We ran HSE06 ΔSCF on r2SCAN+rVV10 geometries on a surface Hf atom (bonded to 6 O, and to O of the adsorbate; 1.6 Å below the adsorbate-free surface's top heavy atom; one of 2 alike) beside intact adsorbed Si(OEt)4 on surface-hydroxylated m-HfO2(-111) (2.3 OH_t and 2.3 OH_br per nm²) (surface coverage 0.76 nm⁻²) (remark: its lab check passed, but had no case like this; less sure for a transition metal in a compound) and found that its Hf 4f7/2 chemical shift referenced to the substrate's own Hf 4f7/2 line is 0.01 eV.